compound, case, method, result
gaseous HfCp2Me, name: bis(cyclopentadienyl)(methyl)hafnium, ωB97X-D3(BJ), Hirshfeld spin population on the methyl ligand 0.02
gaseous GaHMeCl⁺, "doublet, cation of: chlorohydrido(methyl)gallium", ωB97X-D3(BJ), Hirshfeld spin population on the methyl ligand 0.69; Hirshfeld spin population on the Cl atom 0.08
gaseous InHMeCl⁻, "doublet, anion of: chlorohydrido(methyl)indium", ωB97X-D3(BJ), Hirshfeld spin population on the methyl ligand 0.11; Hirshfeld spin population on the Cl atom 0.05
gaseous BHMeCl⁺, "doublet, cation of: chloro(methyl)borane", ωB97X-D3(BJ), Hirshfeld spin population on the methyl ligand 0.43; Hirshfeld spin population on the Cl atom 0.18
gaseous SiHMeCl, name: chlorohydrido(methyl)silicon, ωB97X-D3(BJ), Hirshfeld spin population on the methyl ligand 0.10; Hirshfeld spin population on the Cl atom 0.10
gaseous GeHMeCl, name: chlorohydrido(methyl)germanium, ωB97X-D3(BJ), Hirshfeld spin population on the methyl ligand 0.11; Hirshfeld spin population on the Cl atom 0.10
gaseous RuCpMe(CO)⁻, "doublet, anion of: carbonyl(cyclopentadienyl)(methyl)ruthenium", ωB97X-D3(BJ), Hirshfeld spin population on the methyl ligand 0.04; Hirshfeld spin population on the carbonyl ligand 0.05